DFT results

Compound & Symmetry & Case & Functional & Remark & Result \\
\hline
tetragonal SnSrS$_{2}$F & P4/nmm, No. 129 & (100)-oriented surface, 7.8 Å thin film & r²SCAN & - & calculated lowest direct band-gap energy E$_{dir}$ 1.365 eV \\
sudovikovite (PtSe$_{2}$) & - & - & r²SCAN & - & electronic density of states near the Fermi level (within about 0.4 eV) 0.221 states/eV per atom \\
SnBiSbTe4 & P2/m & sheet, 1 layer & DFT-LDA & - & ionisation energy 5.0 eV \\
hexagonal Al$_{2}$SrAs$_{2}$ & P6$_{3}$/mmc, No. 194 & - & vdW-DF2 & - & hole effective mass (harmonic mean over directions) 0.144 m₀ \\
orthorhombic AlIn$_{3}$ScN$_{5}$ & Imm2, No. 44 & - & r²SCAN & - & atomic volume 14 Å³/atom \\
trigonal Pt$_{2}$HfSSe$_{5}$ & P3m1, No. 156 & tellurium atom occupying a selenium lattice site (site 5 of 5), 1-in-20 replacement & HSEsol & - & calculated largest spacing between adjacent energy levels near the Fermi level 0.374 eV; calculated E$_{LUMO}$ − E$_{HOMO}$ 0.374 eV \\
chalcopyrite AlCuTe$_{2}$ & - & - & r²SCAN & - & atomic volume 27 Å³/atom \\
orthorhombic NiLa$_{5}$Te$_{2}$ & Pbam, No. 55 & - & DFT-LDA & doubtful: it includes the strain energy of another functional's geometry & formation energy from the elements -0.8 eV/atom \\
monoclinic RhLaSb$_{2}$ & C2/m, No. 12 & neutral missing lanthanum atom, 32-atom cell, chemical potentials of the pure elements & r²SCAN+SOC & doubtful: it includes the strain energy of another functional's geometry & defect formation enthalpy ΔH$_{f}$ 3.8 eV \\
orthorhombic Cu$_{2}$SiS$_{3}$ & Imm2, No. 44 & - & GGA-PBEsol & without LO-TO splitting & highest optical phonon frequency at Γ 546 cm^-1 \\
orthorhombic Cu$_{2}$Ca$_{3}$O$_{5}$ & Immm, No. 71 & (010)-oriented surface, 3.8 Å thin film & WC & - & conduction band minimum below the vacuum level 3.9 eV \\
ScNiAl & P-62m & - & HSE & doubtful & electronic density of states near the Fermi level (within about 0.2 eV) 0.539 states/eV per atom \\
rhombohedral CaSiF6 & R-3, rhombohedral & V_Ca⁰, 32-atom cell, from the pure elements & r²SCAN & - & defect formation enthalpy ΔH$_{f}$ 15.6 eV \\
MoRh2 & Pnma & (001) surface, 8.2 Å film & BEEF-vdW & - & work function 4.4 eV \\
NbOBr$_{2}$ & - & indium atom occupying a niobium lattice site in a sheet, 1-in-8 replacement & HSE & - & lattice constant a 3.870 angstrom; lattice constant b 7.174 angstrom; separation of the outermost nuclei along the surface normal 4.197 angstrom; ⟨d⟩ from the doped site to its 2 NNs 2.086 angstrom; change in the in-plane area per atom 1.613 % \\
triclinic Hg$_{3}$Cd$_{5}$Se$_{6}$Te$_{2}$ & P1, No. 1 & neutral interstitial mercury, 32-site supercell & HSEsol & - & calculated E$_{LUMO}$ − E$_{HOMO}$ 0.153 eV \\
tetragonal Pt$_{5}$Cr & P4/mmm, No. 123 & - & PET-OMat-S (machine-learned potential) & - & atomic volume 15 Å³/atom \\
tetragonal CoFeMn$_{2}$N$_{4}$ & I$\bar{4}$, No. 82 & cadmium atom occupying a cobalt lattice site, 1-in-4 replacement & PBEsol+DMFT & - & highest long-lived on-site d-electron moment in the paramagnetic (PM) phase 0.858 μ_B; max. d-shell μ$_{inst}$ 2.127 μ_B \\
Ga2Al4P3As3 & Pm & neutral Al vacancy (site 1 of 4), 24-atom cell & GGA-PBEsol & doubtful & total spin moment per cell 0.057 μ_B; maximum spin magnetic moment on a single atom 0.009 μ_B \\
monoclinic Al$_{3}$N$_{2}$P & Cm, No. 8 & silicon atom occupying an aluminum lattice site (site 5 of 6), 1-in-36 replacement & r²SCAN+D3(BJ)-ATM+SOC & doubtful: the cell isn't fully relaxed & ΔE$_{sub}$ 1.4 eV \\
monoclinic SnGaAg$_{4}$Au$_{4}$ & C2, No. 5 & - & HSE & - & atomic volume 18 Å³/atom \\
rhombohedral NiSc$_{7}$Br$_{12}$ & R$\bar{3}$, No. 148 & neutral missing bromine atom (site 2 of 2), 40-atom cell, chemical potentials of the pure elements & HSE & doubtful: it includes the strain energy of another functional's geometry & defect formation enthalpy ΔH$_{f}$ 3.7 eV \\
Sr4CaZn & P4/mmm & (101) surface, 11.5 Å film & HSE & - & calculated energy gap 0.0 eV \\
rhombohedral HfSeH$_{2}$ & R$\bar{3}$m, No. 166 & 2D sheet, 3 ML & TASK & - & calculated lowest direct band-gap energy E$_{dir}$ 1.651 eV \\